Compound  Symmetry  System  Method  Result
monoclinic Cu$_{2}$Al$_{2}$GeO$_{6}$  C2/m  -  SevenNet-l3i5 (machine-learned potential)  minimum optical phonon frequency ω$_{min}$ at the Γ point (imaginary modes negative) 92.64 cm⁻¹
FeB-type hafnium monosilicide  -  -  WC  electronic density of states near the Fermi level (within about 0.2 eV) 0.231 states/eV per atom
monoclinic NiVO$_{4}$  P2/c  uniaxial strain ε = -1.5% along [010]  r²SCAN  cell volume per atom 9.2 Å3/atom
tetragonal Pb$_{2}$Mg$_{2}$SSe$_{3}$  P4mm  -  DFT-LDA  computed smallest valence-to-conduction band gap at the same k-point 0.816 eV